First-principles data

SrZrGeO5 (C2/c) was studied in r2SCAN meta-GGA, where its static dielectric constant ε0 equals 18.
Within AMSET without the carriers' screening of phonons (r²SCAN's bands fitted to HSE06's, with spin-orbit coupling), MgHg3Te4 (P-43m) is found to have an electron mobility at 900 K (AMSET) of 218 cm2/V·s, a thermoelectric power from AMSET for 10¹⁹ electrons/cm³ at 900 K of -123 uV/K, a second-best-axis μn at 900 K computed with AMSET of 218 cm2/V·s, a Fröhlich scattering rate for electrons in the pristine material at 900 K of 91.3 per ps, a POP share of the total electron scattering rate at 900 K (pure crystal) of 96 % and an electron conductivity σn at 900 K (10¹⁹ electrons/cm³, AMSET) of 241 S/cm.